Formula & Space group & Case & Method & Mean B–N distance (defect B to 3 N neighbours) [Å] \\
\hline
wurtzite gallium mononitride & #186 & (B_Ga + S_N) complex, q = +1, point group Cs & RPBE at r²SCAN's lattice & 1.590 \\